Formula; Space group; Theory; Remark; Result
YScHf2Ag2; P-1; PET-MAD-S 1.6 (machine-learned potential); -; "G_VRH 28.59 GPa; Young's modulus (Voigt–Reuss–Hill average) 76.22 GPa; highest zone-center phonon frequency of the computed cell 206.6 cm^-1; mixing energy relative to ScHfAg and YHfAg in the Cmcm structure 11.55 meV/atom; VRH Poisson's ratio 0.333; longitudinal wave velocity of the polycrystalline aggregate 3.585 km s⁻¹"
AgZr6P2; P-62m; PET-OMat-S (machine-learned potential); -; "G_VRH 46.40 GPa; Young's modulus (Voigt–Reuss–Hill average) 123.6 GPa; C11 186.7 GPa; C12 96.50 GPa; C13 98.39 GPa; C33 149.9 GPa"
Au3PdSc2; P4mm; MACE-MPA-0 (machine-learned potential); -; "G_VRH 53.85 GPa; Young's modulus (Voigt–Reuss–Hill average) 140.4 GPa; C11 152.4 GPa; C12 100.0 GPa; C13 87.14 GPa; C33 228.8 GPa"
AlScBeSe4; I-4; PET-OMAD-S (machine-learned potential); -; "G_VRH 13.97 GPa; Young's modulus (Voigt–Reuss–Hill average) 37.43 GPa; C11 54.91 GPa; C12 26.62 GPa; C13 35.32 GPa; C33 46.61 GPa"
Sn7STe6; R-3m; PBEsol; -; "G_VRH 29.38 GPa; Young's modulus (Voigt–Reuss–Hill average) 73.33 GPa; C11 86.16 GPa; C12 23.14 GPa; C13 37.33 GPa; C33 68.68 GPa"
CoIrW2; I4/mmm; MACE-MPA-0 (machine-learned potential); -; "G_VRH 156.3 GPa; Young's modulus (Voigt–Reuss–Hill average) 403.0 GPa; C11 455.7 GPa; C12 270.7 GPa; C13 214.8 GPa; C33 561.5 GPa"
ordered Ga0.75Al0.25P0.5Sb0.5; R3m; LDA; -; "G_VRH 37.88 GPa; Young's modulus (Voigt–Reuss–Hill average) 95.65 GPa; C11 119.9 GPa; C12 44.17 GPa; C13 34.02 GPa; C33 140.6 GPa"
AgNaS; P4/nmm; PBEsol; -; "G_VRH 22.47 GPa; Young's modulus (Voigt–Reuss–Hill average) 58.35 GPa; C11 82.85 GPa; C12 24.73 GPa; C13 34.81 GPa"
Cr4NbHf; F-43m; MACE-MPA-0 (machine-learned potential); -; "G_VRH 69.10 GPa; Young's modulus (Voigt–Reuss–Hill average) 186.0 GPa; C11 275.5 GPa; C12 164.5 GPa; C44 79.99 GPa; VRH Poisson's ratio 0.346"
La2AlGa; Amm2; MACE-MPA-0 (machine-learned potential); doubtful: the cell is unstable against strain in DFT; "G_VRH 15.36 GPa; Young's modulus (Voigt–Reuss–Hill average) 40.42 GPa; VRH Poisson's ratio 0.316; longitudinal wave velocity of the polycrystalline aggregate 3.241 km s⁻¹; isotropic aggregate VS 1.682 km s⁻¹; Debye characteristic temperature from elastic data 183.2 K"
ordered Mg0.75Zn0.25S0.25Te0.75; R3m; MACE-MPA-0 (machine-learned potential); -; "G_VRH 16.30 GPa; Young's modulus (Voigt–Reuss–Hill average) 43.57 GPa; C11 70.65 GPa; C12 33.55 GPa; C13 28.33 GPa; C33 77.06 GPa"
ordered Cd0.5Zn0.5S0.75Te0.25; P3m1; MACE-MPA-0 (machine-learned potential); -; "G_VRH 13.57 GPa; Young's modulus (Voigt–Reuss–Hill average) 37.02 GPa; C11 60.99 GPa; C12 35.63 GPa; C13 31.47 GPa; C33 94.07 GPa"